First-principles data

bare Cu(111), ordered monolayer of the carboxylic acid C12H24O2 (R-COOH → RCOO* + ½ H2, R = undecyl)
functional: r2SCAN+rVV10 on rev-vdW-DF2 geometries
remark: this kind of calculation missed its lab check
packing density with the lowest energy per molecule (out of 3.64, 4.55 and 5.21): 5.21 molecules/nm²

monoclinic HfO2 in P21/c, As on O's site, charge 0, spin 1/2, on the O site with 3 Hf at a mean 2.08 Å, about C1 symmetry, nucleus: As with 4 Hf at 2.46 to 2.79 Å and 3 O at 2.59 to 2.79 Å, part of the defect and with the most spin
functional: PBEsol on HSE06 geometries
remark: this charge is never the stable one
quadrupole coupling eQVzz/h of ⁷⁵As: 249 MHz
net spin on the atom (in its Voronoi cell): 0.514 electrons

Si(100)-(2×1), with one H on each dimer atom, etch step H(g) → H (on its neighbour Si), with the surface's Si-Si parted (the first reaction of H• near the Ge-Si back bond of (*Si)2(*SiH)GeH; Ge in place of the reacting Si atom), 1.18 nm² cell
functional: r2SCAN+rVV10
remark: not checked against measurements
reaction energy (from the separated reactants to the product): -1.03 eV

zinc blende InP in F-43m, Ge_In, q = +1, without phonon-carrier scattering
functional: HSE06 (partly with r2SCAN force constants) + T-matrix and Boltzmann transport
remark: the same calculation in r2SCAN missed its lab check on dopants that give free carriers; the defect's scattering is probably a little low
lattice thermal conductivity at 300 K (1e17 defects/cm³): 71.6 W/(m K)
lattice thermal conductivity at 300 K (1e18 defects/cm³): 70.9 W/(m K)
lattice thermal conductivity at 300 K (1e19 defects/cm³): 64.8 W/(m K)
lattice thermal conductivity at 300 K (1e20 defects/cm³): 41.2 W/(m K)
lattice thermal conductivity at 300 K (1e21 defects/cm³): 17.9 W/(m K)

In-Ga-Zn oxide (amorphous, 1:1:4 metal atomic ratio), Zn atom (bonded to 5 O; to 4 O without the defect; 2.98 Å from the defect) at interstitial H (charge -1; as a hydroxyl; nearest metals Ga at 2.4 Å, Zn at 2.5 Å, Zn at 2.6 Å, Ga at 2.8 Å and Ga at 3.0 Å)
functional: DFT-r2SCAN
remark: not checked against measurements; a learned potential made the glass; it may ionize in a larger cell; metals trap two of the electrons, and in HSE06 such forms are almost never as stable as charge +1; without the cell's charged background, about 0.2 eV higher per unit of positive charge; with the core hole its sign may differ
initial-state Zn 1s binding-energy shift (relative to its element's mean in the defect-free film): -0.26 eV
initial-state Zn 1s binding-energy shift (relative to the same atom without the defect): -0.21 eV

SiHMe3 adsorbed on amorphous SiO2 with 4.1 Si-CH3 per nm², non-dissociative adsorption, θ = 0.69 nm⁻²
functional: rev-vdW-DF2//r2SCAN+rVV10
remark: not checked against measurements; one small patch, and a learned potential made the glass
adsorption energy (negative if bound): -0.41 eV

TiC in Fm-3m, randomly placed Si atoms on Ti sites, 5.8 per 100 lattice sites, or 12% of the Ti sites
functional: LDA on PBEsol geometries
density of states at the Fermi level: 0.15 states/(eV atom)

amorphous SiBCN with 8 at.% H (Si28B24N54C8H10 model), reaction B-N + H2O → B-OH + H-N of one molecule with one B-N bond, at a 1.51 Å bond chosen as representative, where the B under attack is bound to 2 N and 1 C and the departing N to 1 B and 2 Si, that N having back bonds at 124° and 140° to the bond
functional: r2SCAN on r2SCAN+rVV10 geometries
remark: not checked against measurements; the glass is a bond-switching model; this glass's gap and easiest reactions may be those of defects
energy of the molecule beside the bond before it reacts (relative to the free gas and the empty glass): -0.33 eV